Relaxed structures from a DFT study of an N vacancy near the interface of HfO2 on GaN(0001)

They can include metastable forms and reference structures, such as a clean host or a free molecule. Learned potentials proposed many of the starting structures, and made any amorphous part.

A periodic cell (Ga75H4Hf36N74O73, charge +2, net moment 1 μB), relaxed in HSE06:
262
Lattice="11.4785 0 0 -0.4415 11.47 0 0.3635 -0.1144 23.3649" pbc="T T T"
N 10.322 7.902 0.028
N 1.056 10.333 0.041
N 6.746 0.445 0.084
N 8.962 2.637 0.11
N 5.786 3.432 0.103
N 0.607 1.641 0.188
N 2.59 4.022 0.176
N 11.006 4.743 0.198
N 4.91 6.435 0.173
N 1.928 7.045 0.176
N 7.05 8.662 0.209
N 4.2 9.377 0.249
N 3.689 1.027 0.343
N 8.053 5.671 0.272
N 9.37 10.959 0.315
Ga 4.39 4.614 0.746
Ga 8.89 9.096 0.672
Ga 2.843 10.644 0.736
Ga 8.511 0.875 0.782
Ga 10.744 2.944 0.832
Ga 7.56 3.824 0.788
Ga 1.28 5.314 0.811
Ga 9.892 6.158 0.796
Ga 5.888 10.106 0.844
Ga 5.418 1.67 0.854
Ga 2.279 2.244 0.916
Ga 6.672 6.888 0.947
Ga 3.589 7.651 0.935
Ga -0.297 11.41 0.948
N 4.464 4.605 2.747
N 8.932 9.153 2.706
N 2.75 10.68 2.745
N 8.501 0.776 2.75
N 5.404 1.559 2.792
N 2.291 2.275 2.848
N 10.701 3.019 2.805
N 7.598 3.834 2.761
N 1.369 5.363 2.789
N 9.811 6.131 2.774
N 5.855 9.999 2.8
N 6.695 6.882 2.854
N 3.591 7.658 2.859
N -0.339 11.409 2.856
Ga 6.741 0.298 3.43
Ga 3.648 1.017 3.417
Ga 8.922 2.55 3.417
Ga 5.817 3.354 3.402
Ga 2.726 4.072 3.421
Ga 11.101 4.815 3.429
Ga 8.029 5.593 3.438
Ga 7.144 8.691 3.413
Ga 4.093 9.452 3.425
Ga 9.335 10.934 3.413
Ga 0.526 1.776 3.471
Ga 4.931 6.349 3.451
Ga 1.919 7.033 3.508
Ga 10.076 7.862 3.49
Ga 1.05 10.291 3.506
N 6.725 0.252 5.368
N 3.624 0.998 5.359
N 0.518 1.765 5.403
N 8.919 2.538 5.375
N 5.823 3.322 5.351
N 2.722 4.077 5.373
N 11.109 4.828 5.385
N 8.036 5.606 5.382
N 4.934 6.37 5.387
N 1.837 7.122 5.41
N 10.231 7.895 5.39
N 7.159 8.662 5.365
N 4.071 9.422 5.372
N 0.977 10.171 5.403
N 9.349 10.936 5.362
Ga 11.54 -0.012 6.025
Ga 8.481 0.753 6.018
Ga 5.397 1.525 5.978
Ga 2.297 2.276 5.994
Ga 10.675 3.047 6.043
Ga 7.591 3.812 6.003
Ga 4.496 4.584 6.003
Ga 1.388 5.321 6.045
Ga 9.794 6.091 6.047
Ga 6.704 6.884 6.022
Ga 3.626 7.649 6.035
Ga 0.514 8.392 6.045
Ga 5.837 9.937 6.011
Ga 2.766 10.691 6.028
Ga 8.896 9.18 6.055
N 5.401 1.497 7.908
N 2.295 2.272 7.93
N 7.599 3.803 7.947
N 4.503 4.577 7.937
N 11.55 -0.014 7.959
N 8.485 0.726 7.964
N 10.686 3.05 8.008
N 1.394 5.335 7.991
N 9.79 6.105 7.989
N 6.692 6.88 7.972
N 3.596 7.631 7.976
N 0.5 8.386 7.981
N 8.905 9.161 7.992
N 5.821 9.913 7.952
N 2.734 10.678 7.954
Ga 3.638 1.006 8.543
Ga 5.82 3.277 8.536
Ga 6.708 0.219 8.586
Ga 0.548 1.756 8.604
Ga 8.905 2.507 8.585
Ga 2.747 4.049 8.557
Ga 8.01 5.597 8.593
Ga 4.924 6.356 8.609
Ga 1.835 7.123 8.622
Ga 4.065 9.412 8.61
Ga 0.955 10.185 8.573
Ga 11.107 4.847 8.656
Ga 10.207 7.886 8.66
Ga 7.138 8.662 8.652
Ga 9.365 10.934 8.652
N 6.713 0.194 10.524
N 3.657 1.001 10.458
N 5.819 3.251 10.455
N 2.775 4.032 10.486
N 7.984 5.583 10.531
N 0.945 10.19 10.496
N 0.574 1.76 10.571
N 8.9 2.479 10.55
N 4.889 6.35 10.567
N 1.808 7.112 10.593
N 10.196 7.879 10.608
N 7.125 8.668 10.599
N 4.042 9.41 10.555
N 9.387 10.931 10.606
N 11.114 4.854 10.654
Ga 7.553 3.78 11.041
Ga 5.412 1.486 11.15
Ga 2.384 2.259 11.118
Ga 10.679 3.026 11.066
Ga 4.535 4.523 11.127
Ga 1.48 5.273 11.139
Ga 0.478 8.443 11.122
Ga 2.717 10.711 11.073
Ga 11.589 -0.03 11.246
Ga 8.45 0.664 11.164
Ga 6.676 6.885 11.161
Ga 3.575 7.649 11.195
Ga 9.705 6.117 11.293
Ga 8.887 9.155 11.35
Ga 5.782 9.935 11.271
O 5.4 1.249 12.949
O 10.593 2.79 12.915
O 7.496 3.654 12.9
O 2.076 5.262 12.945
H 8.861 9.255 12.905
O 2.496 11.009 12.852
O 2.514 2.35 13.003
O 4.806 4.219 12.953
O 6.394 6.856 12.998
O 0.637 8.616 12.99
O 0.335 0.058 13.119
O 8.309 0.598 13.086
O 9.228 6.243 13.053
O 3.391 7.847 13.079
O 5.651 9.913 13.127
Hf 0.695 1.911 13.941
Hf 8.808 2.458 13.875
Hf 1.531 7.029 13.891
Hf 3.941 0.791 14.124
Hf 6.453 5.068 14.095
Hf 5.119 7.993 14.198
Hf 3.356 4.339 14.346
Hf 1.223 10.183 14.323
O 4.711 6.01 14.641
Hf 6.868 11.046 14.588
O 11.417 5.976 14.652
O 8.893 4.108 15.013
Hf 9.403 6.202 14.986
O 6.783 8.985 14.98
O 1.468 3.399 15.127
O 3.084 10.434 15.144
O 1.893 0.817 15.154
O 10.446 1.833 15.336
O 4.007 2.485 15.412
O 2.406 5.904 15.417
O 5.58 0.346 15.539
O 7.742 1.725 15.519
O 1.423 8.286 15.471
O 7.405 6.301 15.589
O 5.967 4.081 15.8
O -0.148 10.188 15.791
O 8.514 10.705 15.876
O 4.235 8.332 16.127
O 9.673 7.937 16.223
Hf 0.67 4.908 16.271
Hf 10.674 0.178 16.658
Hf 6.012 2.186 16.686
Hf 7.801 8.811 16.658
O 9.938 5.272 16.792
Hf 4.177 10.336 16.835
Hf 2.53 2.113 16.905
Hf 9.304 3.121 16.853
Hf 2.93 7.073 17.044
Hf 0.003 8.571 17.131
O 6.203 10.115 17.15
O 2.414 4.212 17.255
Hf 6.578 5.438 17.412
O 4.53 5.815 17.385
O 0.772 6.55 17.422
O 0.833 1.27 17.561
O 7.496 3.437 17.578
O 11.275 3.663 17.623
O 3.514 0.433 17.692
O 6.8 7.481 17.905
O 2.032 8.841 17.913
O 9.772 1.45 18
O 4.315 2.706 18.141
O 10.61 10.185 18.156
O 6.104 0.886 18.349
O 8.18 9.515 18.651
Hf 3.701 4.57 18.818
Hf 10.312 5.566 18.781
O 8.361 5.806 18.764
O 4.386 9.84 18.868
O 10.641 7.585 19.066
Hf 6.379 10.528 19.147
Hf 11.504 2.327 19.187
O 5.78 4.746 19.23
O 2.938 6.644 19.21
O 1.948 3.132 19.467
Hf 4.336 1.01 19.612
O 10.021 3.733 19.659
Hf 7.784 7.545 19.717
Hf 2.841 8.916 19.752
Hf 9.644 10.466 19.904
O 11.412 0.564 20.23
O 2.362 10.735 20.341
O 8.363 0.133 20.392
O 6.415 8.909 20.454
O 5.732 -0.01 20.748
O 5.525 2.42 20.726
O 9.031 8.681 20.893
O 3.856 4.644 20.981
O 9.945 5.902 21.029
Hf 6.113 4.324 21.126
O 1.236 5.227 21.114
Hf 10.798 7.761 21.14
O 2.868 1.527 21.217
O 6.797 6.424 21.176
O 1.382 8.008 21.161
O 4.014 7.977 21.157
O 11.124 9.864 21.222
O 11.547 2.802 21.331
O 7.906 3.358 21.271
Hf 2.746 6.378 21.421
Hf 1.419 -0.004 21.53
Hf 7.105 1.287 21.469
Hf 1.989 3.368 21.539
Hf 9.931 3.933 21.68
Hf 5.775 8.036 22.099
H 8.29 5.79 22.649
H 3.988 1.022 22.694
H 9.831 10.846 22.669
Ga 1.068 8.367 23.297

A periodic cell (Ga75H4Hf36N74O73, charge +1), relaxed in HSE06:
262
Lattice="11.4785 0 0 -0.4415 11.47 0 0.3635 -0.1144 23.3649" pbc="T T T"
N 10.323 7.895 0.027
Ga 0.692 8.477 0.011
N 1.06 10.325 0.045
N 6.751 0.444 0.085
N 8.969 2.634 0.105
N 5.792 3.428 0.101
N 0.615 1.631 0.185
N 2.592 4.022 0.172
N 11.009 4.739 0.186
N 4.911 6.434 0.167
N 1.927 7.044 0.168
N 7.058 8.659 0.207
N 4.204 9.374 0.242
N 8.058 5.67 0.276
N 9.376 10.955 0.316
N 3.692 1.02 0.351
Ga 8.896 9.095 0.702
Ga 8.518 0.871 0.787
Ga 10.753 2.938 0.838
Ga 7.566 3.823 0.796
Ga 4.394 4.612 0.752
Ga 1.282 5.311 0.83
Ga 9.896 6.152 0.818
Ga 2.846 10.636 0.766
Ga 5.421 1.665 0.865
Ga 2.283 2.241 0.923
Ga 3.59 7.648 0.95
Ga 5.894 10.1 0.852
Ga 6.675 6.887 0.955
Ga -0.29 11.405 0.967
N 4.467 4.605 2.744
N 8.964 9.136 2.715
N 8.506 0.774 2.75
N 5.401 1.554 2.798
N 10.714 3.008 2.804
N 7.607 3.842 2.764
N 1.371 5.393 2.792
N 9.83 6.149 2.782
N 5.87 9.99 2.802
N 2.732 10.662 2.756
N 2.295 2.286 2.85
N 6.689 6.88 2.857
N 3.567 7.657 2.863
N -0.318 11.382 2.867
Ga 6.744 0.293 3.429
Ga 3.627 0.993 3.415
Ga 8.931 2.551 3.415
Ga 5.82 3.355 3.401
Ga 2.716 4.102 3.419
Ga 11.111 4.817 3.423
Ga 8.054 5.618 3.435
Ga 4.905 6.362 3.449
Ga 10.296 7.916 3.439
Ga 7.183 8.68 3.413
Ga 4.093 9.446 3.419
Ga 9.35 10.924 3.407
Ga 0.54 1.742 3.47
Ga 1.766 7.189 3.456
Ga 0.999 10.072 3.457
N 6.73 0.251 5.368
N 3.627 0.997 5.359
N 0.523 1.763 5.404
N 8.924 2.537 5.374
N 5.828 3.322 5.352
N 2.727 4.079 5.372
N 11.114 4.826 5.383
N 8.041 5.606 5.382
N 4.937 6.37 5.387
N 1.835 7.127 5.405
N 10.245 7.896 5.388
N 7.166 8.661 5.366
N 4.077 9.421 5.37
N 0.98 10.161 5.401
N 9.354 10.935 5.359
Ga 11.559 -0.026 6.005
Ga 8.49 0.748 6.011
Ga 5.399 1.522 5.969
Ga 2.301 2.278 5.984
Ga 10.684 3.047 6.034
Ga 7.598 3.815 5.995
Ga 4.499 4.585 5.996
Ga 1.397 5.338 6.024
Ga 9.804 6.107 6.028
Ga 6.707 6.884 6.012
Ga 3.612 7.644 6.014
Ga 8.915 9.166 6.036
Ga 5.84 9.933 6.003
Ga 2.753 10.685 6.007
Ga 0.519 8.391 6.06
N 5.406 1.497 7.906
N 2.301 2.272 7.927
N 7.605 3.803 7.945
N 4.509 4.577 7.935
N 5.827 9.913 7.949
N 2.739 10.679 7.948
N 11.556 -0.015 7.953
N 8.49 0.726 7.962
N 10.691 3.05 8.006
N 1.399 5.336 7.985
N 9.795 6.106 7.983
N 6.697 6.88 7.969
N 3.601 7.631 7.971
N 0.505 8.386 8.002
N 8.911 9.161 7.987
Ga 3.642 1.004 8.533
Ga 5.825 3.278 8.528
Ga 2.749 4.051 8.546
Ga 6.713 0.218 8.578
Ga 0.553 1.753 8.592
Ga 8.911 2.507 8.577
Ga 11.113 4.849 8.643
Ga 8.018 5.598 8.584
Ga 4.928 6.358 8.598
Ga 1.842 7.121 8.616
Ga 7.145 8.663 8.641
Ga 4.068 9.412 8.598
Ga 0.962 10.188 8.568
Ga 9.372 10.932 8.64
Ga 10.211 7.885 8.655
N 6.718 0.195 10.521
N 3.663 1.002 10.454
N 8.906 2.48 10.548
N 5.826 3.252 10.453
N 2.78 4.033 10.481
N 7.99 5.584 10.529
N 0.951 10.194 10.497
N 0.58 1.761 10.567
N 4.895 6.351 10.563
N 1.814 7.113 10.595
N 10.2 7.879 10.609
N 7.13 8.67 10.594
N 4.048 9.411 10.551
N 9.393 10.931 10.602
N 11.118 4.855 10.651
Ga 7.559 3.781 11.037
Ga 5.417 1.486 11.145
Ga 2.389 2.261 11.111
Ga 10.686 3.026 11.06
Ga 4.541 4.525 11.118
Ga 1.484 5.274 11.131
Ga 0.484 8.445 11.115
Ga 2.723 10.713 11.069
Ga 11.594 -0.028 11.241
Ga 8.456 0.664 11.156
Ga 6.681 6.886 11.153
Ga 3.581 7.651 11.189
Ga 9.711 6.117 11.29
Ga 8.892 9.156 11.344
Ga 5.788 9.935 11.265
O 5.403 1.252 12.947
O 10.6 2.788 12.911
O 7.505 3.658 12.902
O 4.81 4.221 12.947
O 2.078 5.261 12.942
H 8.862 9.258 12.9
O 2.506 11.01 12.852
O 2.519 2.355 13.001
O 6.402 6.861 12.995
O 0.644 8.619 12.988
O 0.343 0.06 13.118
O 8.315 0.599 13.084
O 9.238 6.242 13.055
O 3.4 7.849 13.077
O 5.66 9.914 13.125
Hf 0.703 1.912 13.94
Hf 8.816 2.459 13.873
Hf 1.539 7.033 13.886
Hf 3.946 0.794 14.127
Hf 6.454 5.072 14.091
Hf 5.129 7.999 14.194
Hf 3.356 4.339 14.337
Hf 1.231 10.184 14.321
O 4.716 6.012 14.636
Hf 6.877 11.05 14.588
O 11.427 5.98 14.655
O 8.922 4.104 15.015
Hf 9.412 6.201 14.988
O 6.793 8.989 14.984
O 1.473 3.402 15.131
O 3.09 10.437 15.148
O 1.9 0.82 15.153
O 10.457 1.83 15.337
O 4.01 2.49 15.412
O 2.415 5.905 15.412
O 5.587 0.35 15.54
O 7.75 1.724 15.514
O 1.432 8.288 15.466
O 7.415 6.295 15.584
O 5.984 4.079 15.796
O -0.139 10.187 15.792
O 8.524 10.711 15.876
O 4.249 8.336 16.125
O 9.681 7.941 16.222
Hf 0.679 4.914 16.275
Hf 10.689 0.18 16.662
Hf 6.02 2.189 16.689
Hf 7.812 8.821 16.663
O 9.95 5.277 16.801
Hf 4.184 10.338 16.841
Hf 2.54 2.125 16.915
Hf 9.321 3.122 16.855
Hf 2.946 7.071 17.041
Hf 0.013 8.57 17.134
O 6.21 10.119 17.154
O 2.423 4.226 17.261
Hf 6.595 5.438 17.414
O 4.553 5.813 17.373
O 0.787 6.559 17.418
O 0.842 1.268 17.559
O 7.511 3.438 17.577
O 11.288 3.662 17.625
O 3.524 0.443 17.696
O 6.82 7.482 17.904
O 2.049 8.848 17.904
O 9.783 1.449 18.002
O 4.336 2.719 18.132
O 10.62 10.186 18.159
O 6.116 0.892 18.351
O 8.187 9.526 18.654
Hf 3.719 4.585 18.822
Hf 10.319 5.568 18.795
O 8.369 5.805 18.773
O 4.396 9.848 18.872
O 10.649 7.586 19.064
Hf 11.519 2.326 19.194
O 5.794 4.756 19.235
O 2.96 6.642 19.187
Hf 6.385 10.533 19.155
O 1.974 3.102 19.456
Hf 4.346 1.02 19.62
O 10.036 3.731 19.666
Hf 7.791 7.549 19.727
Hf 2.846 8.914 19.752
Hf 9.653 10.47 19.909
O 11.423 0.565 20.237
O 2.371 10.733 20.348
O 8.372 0.138 20.402
O 6.423 8.911 20.46
O 5.535 2.429 20.725
O 5.741 -0.001 20.751
O 9.045 8.683 20.89
O 3.866 4.65 20.98
O 9.962 5.904 21.028
Hf 6.125 4.334 21.138
O 1.253 5.217 21.082
O 1.394 7.994 21.118
O 4.026 7.965 21.142
O 2.885 1.524 21.227
O 6.81 6.426 21.179
Hf 10.817 7.766 21.151
O 11.136 9.864 21.223
O 11.568 2.805 21.33
O 7.915 3.368 21.274
Hf 2.742 6.386 21.435
Hf 1.43 -0.009 21.548
Hf 7.115 1.297 21.481
Hf 2.01 3.368 21.54
Hf 9.951 3.935 21.694
Hf 5.776 8.039 22.113
H 3.993 1.007 22.701
H 8.3 5.792 22.653
H 9.837 10.837 22.671

A periodic cell (Ga75H4Hf36N74O73, charge -1), relaxed in HSE06:
262
Lattice="11.4785 0 0 -0.4415 11.47 0 0.3635 -0.1144 23.3649" pbc="T T T"
N 6.736 0.452 0.083
N 8.955 2.639 0.093
N 5.787 3.45 0.083
N 2.573 4.047 0.122
N 10.972 4.769 0.144
N 10.324 7.931 0.137
N 0.593 1.714 0.164
N 4.87 6.453 0.176
N 1.815 7.084 0.183
N 7.037 8.663 0.239
N 4.184 9.377 0.227
N 8.02 5.686 0.292
N 9.352 10.953 0.314
N 3.702 1.068 0.353
Ga 4.374 4.625 0.742
Ga 2.833 10.678 0.715
Ga 8.507 0.87 0.786
Ga 10.732 2.969 0.832
Ga 7.561 3.83 0.792
Ga 1.248 5.315 0.829
Ga 9.853 6.16 0.85
Ga 0.632 8.661 0.776
Ga 8.875 9.092 0.78
Ga 0.14 0.002 0.897
Ga 5.423 1.683 0.869
Ga 2.266 2.261 0.911
Ga 5.867 10.101 0.867
Ga 6.635 6.895 0.981
Ga 3.508 7.662 0.96
N 4.436 4.595 2.738
N 2.781 10.708 2.709
N 8.481 0.742 2.75
N 5.398 1.555 2.801
N 2.28 2.273 2.839
N 10.67 2.991 2.799
N 7.566 3.81 2.764
N 1.333 5.291 2.779
N 9.741 6.058 2.795
N 8.994 9.07 2.773
N 5.852 9.959 2.814
N -0.361 11.436 2.809
N 6.63 6.866 2.88
N 3.438 7.635 2.88
Ga 0.979 10.027 3.123
Ga 6.72 0.27 3.426
Ga 3.62 0.99 3.397
Ga 0.516 1.737 3.447
Ga 8.898 2.522 3.409
Ga 5.79 3.348 3.403
Ga 2.688 4.074 3.417
Ga 11.063 4.781 3.428
Ga 7.993 5.585 3.444
Ga 4.821 6.369 3.446
Ga 7.187 8.656 3.429
Ga 4.044 9.419 3.399
Ga 9.353 10.886 3.39
Ga 1.541 7.117 3.5
Ga 10.403 7.768 3.499
N 0.942 10.097 5.244
N 6.702 0.231 5.371
N 3.599 0.973 5.351
N 0.498 1.736 5.392
N 8.892 2.512 5.376
N 5.794 3.3 5.36
N 2.699 4.051 5.378
N 11.081 4.795 5.4
N 7.998 5.574 5.399
N 4.904 6.348 5.392
N 7.127 8.641 5.384
N 4.046 9.393 5.359
N 9.326 10.909 5.353
N 1.819 7.076 5.463
N 10.178 7.852 5.466
Ga 2.684 10.643 5.935
Ga 11.116 11.386 5.936
Ga 8.469 0.719 6.003
Ga 5.365 1.496 5.965
Ga 2.274 2.25 5.971
Ga 10.657 3.012 6.03
Ga 7.565 3.787 6
Ga 4.466 4.566 5.997
Ga 1.366 5.303 6.042
Ga 6.673 6.861 6.013
Ga 3.576 7.62 6.012
Ga 0.484 8.365 6.019
Ga 8.881 9.141 6.039
Ga 5.799 9.913 5.994
Ga 9.763 6.071 6.051
N 5.378 1.478 7.909
N 2.275 2.252 7.921
N 4.482 4.558 7.943
N 5.794 9.9 7.949
N 2.699 10.656 7.907
N 11.096 11.427 7.916
N 8.463 0.708 7.963
N 10.663 3.023 8.01
N 7.577 3.781 7.956
N 1.37 5.306 8.008
N 9.765 6.073 8.012
N 6.671 6.86 7.98
N 3.579 7.615 7.981
N 0.479 8.372 7.992
N 8.878 9.148 8.002
Ga 3.608 0.974 8.513
Ga 5.798 3.257 8.533
Ga 6.688 0.201 8.579
Ga 0.527 1.722 8.574
Ga 8.884 2.486 8.581
Ga 2.724 4.026 8.551
Ga 7.989 5.576 8.598
Ga 4.9 6.343 8.6
Ga 1.812 7.106 8.602
Ga 10.187 7.867 8.642
Ga 7.114 8.652 8.638
Ga 4.031 9.403 8.584
Ga 0.935 10.167 8.557
Ga 9.355 10.917 8.629
Ga 11.086 4.82 8.655
N 3.633 0.987 10.442
N 6.694 0.186 10.529
N 5.807 3.239 10.46
N 2.76 4.017 10.488
N 7.968 5.569 10.548
N 4.022 9.407 10.546
N 0.93 10.184 10.495
N 0.559 1.745 10.555
N 8.883 2.466 10.556
N 4.873 6.34 10.568
N 1.791 7.101 10.594
N 10.179 7.864 10.608
N 7.104 8.664 10.593
N 9.374 10.927 10.6
N 11.097 4.837 10.666
Ga 5.383 1.473 11.146
Ga 2.364 2.245 11.114
Ga 10.667 3.005 11.066
Ga 7.54 3.764 11.059
Ga 4.52 4.512 11.121
Ga 1.464 5.262 11.133
Ga 6.659 6.88 11.147
Ga 0.461 8.434 11.114
Ga 2.699 10.704 11.08
Ga 11.575 -0.035 11.248
Ga 8.434 0.653 11.171
Ga 3.558 7.644 11.183
Ga 9.694 6.106 11.304
Ga 8.872 9.147 11.334
Ga 5.762 9.928 11.27
O 5.339 1.273 12.946
O 10.589 2.77 12.914
O 7.513 3.662 12.929
O 4.806 4.22 12.948
O 2.065 5.257 12.944
H 8.851 9.247 12.889
O 2.503 11.014 12.863
O 2.5 2.369 13.009
O 6.41 6.883 12.99
O 0.632 8.617 12.989
O 0.333 0.072 13.117
O 8.293 0.598 13.101
O 9.254 6.23 13.081
O 3.394 7.854 13.071
O 5.642 9.909 13.133
Hf 8.816 2.451 13.906
Hf 1.54 7.037 13.884
Hf 0.696 1.922 13.976
Hf 6.442 5.092 14.088
Hf 3.909 0.825 14.164
Hf 5.142 8.033 14.177
Hf 3.35 4.338 14.341
Hf 1.229 10.19 14.332
O 4.711 6.028 14.616
Hf 6.888 11.065 14.648
O 11.444 5.979 14.683
O 8.987 4.091 15.049
Hf 9.439 6.175 15.016
O 6.823 8.987 14.981
O 1.865 0.797 15.145
O 1.496 3.41 15.178
O 3.081 10.456 15.168
O 10.46 1.82 15.341
O 2.421 5.905 15.414
O 5.569 0.393 15.536
O 7.753 1.706 15.526
O 3.969 2.526 15.463
O 1.464 8.274 15.466
O 7.442 6.291 15.577
O 6.023 4.082 15.771
O 11.327 10.148 15.79
O 8.55 10.711 15.868
O 4.294 8.38 16.099
O 9.691 7.925 16.239
Hf 0.702 4.934 16.321
Hf 10.73 0.178 16.665
Hf 6.006 2.224 16.703
Hf 7.838 8.836 16.668
Hf 4.199 10.39 16.849
Hf 9.367 3.135 16.899
O 9.996 5.255 16.87
Hf 2.989 7.12 16.989
Hf 2.514 2.218 17.059
O 6.249 10.181 17.114
Hf 0.01 8.583 17.183
O 4.655 5.846 17.307
O 2.436 4.352 17.36
Hf 6.67 5.466 17.422
O 11.399 3.532 17.523
O 0.74 6.585 17.488
O 0.857 1.168 17.562
O 7.534 3.464 17.583
O 3.568 0.522 17.695
O 6.879 7.508 17.912
O 2.063 8.891 17.857
O 9.792 1.437 18.01
O 4.416 2.826 18.124
O 10.618 10.203 18.165
O 6.123 0.912 18.345
O 8.189 9.55 18.676
Hf 3.824 4.744 18.82
O 8.419 5.853 18.823
O 4.446 9.801 18.824
Hf 10.381 5.696 18.853
O 3.086 6.732 19.047
O 10.545 7.699 19.109
Hf 11.514 2.278 19.176
Hf 6.381 10.556 19.158
O 2.077 2.764 19.325
O 5.868 4.854 19.252
Hf 4.345 1.133 19.618
O 10.098 3.781 19.597
Hf 2.869 8.895 19.709
Hf 7.86 7.601 19.76
Hf 9.66 10.459 19.931
O 11.355 0.584 20.282
O 2.399 10.752 20.255
O 8.365 0.149 20.414
O 6.432 8.932 20.477
O 5.73 0.048 20.73
O 5.58 2.489 20.7
O 1.397 5.145 20.832
O 1.405 7.894 20.878
O 3.927 4.702 20.968
O 9.066 8.717 20.989
O 10.083 5.938 21.055
O 4.022 7.916 21.133
Hf 6.161 4.391 21.164
O 6.868 6.459 21.217
O 11.202 9.871 21.17
O 2.986 1.522 21.292
O 11.64 2.868 21.267
O 7.955 3.411 21.262
Hf 10.89 7.854 21.338
Hf 1.493 -0.018 21.502
Hf 7.12 1.323 21.483
Hf 2.103 3.358 21.482
Hf 2.675 6.451 21.531
Hf 9.997 3.961 21.66
Hf 5.77 8.049 22.127
H 3.998 1.068 22.704
H 8.261 5.805 22.669
H 9.773 10.8 22.667
N 1.43 10.328 23.276
